First-principles data

* (11-20) Al2ScP3 surface (P-6m2), 3.6 Å thin film: DFT (PBEsol) electron affinity (EA) 4.6 eV
* CdZn3O4 (P3m1), (11-20) surface, 8.2 Å film: HSEsol electron affinity (EA) 4.6 eV
* (110) zinc-blende SnGe surface, H-passivated thin film, t = 4.4 Å: DFT-LDA electron affinity (EA) 3.6 eV
* SnSSe (P2_1/m), 2D slab, layer count 1: PBE+D3(BJ) electron affinity (EA) 5.2 eV
* (100) Ga3PSb2 surface (Imm2), 4.2 Å thin film: DFT-LDA electron affinity (EA) 3.9 eV
* (010) GeSiO4 surface (Pc), 5.1 Å thin film: DFT (PBEsol) electron affinity (EA) 4.1 eV
* H2NiO2 (P-3m1), 2D slab, layer count 1: HSE06 hybrid DFT electron affinity (EA) 1.2 eV
* Pb5S4Se (C2/m), (100) surface, 12.3 Å film: PW91 electron affinity (EA) 3.8 eV
* Mg4H2O5 (P-3m1), 2D slab, N = 2 layers: HSE06@PBE electron affinity (EA) 0.8 eV
* (11-20) Ga4CdAs4S surface (R3m), 8.0 Å thin film: DFT (PBEsol) electron affinity (EA) 3.9 eV
* (111) cubic dimagnesium silicide surface, 7.3 Å thin film: DFT (PBEsol) electron affinity (EA) 2.8 eV
* (110) cubic aluminium antimonide surface, 13.2 Å thin film: PW91 electron affinity (EA) 3.9 eV [lab value: electron affinity = 3.65 eV (single crystal, (110) face, photoelectric threshold minus gap)]
* AgAlCl4 (silver tetrachloroaluminate) (C2/m), 2D slab, N = 2 layers: DFT-LDA electron affinity (EA) 3.8 eV
* GaNbO4 (gallium orthoniobate) (C2/m), (001)-oriented surface, 18.9 Å thin film: optB88-vdW electron affinity (EA) 3.9 eV
* (100) Al3PAs2 surface (I-4m2), 7.9 Å thin film: r2SCAN meta-GGA electron affinity (EA) 4.3 eV
* Ga4Te2SeS, 2D slab: PBE+D3(BJ) (remark: doubtful) electron affinity (EA) 4.2 eV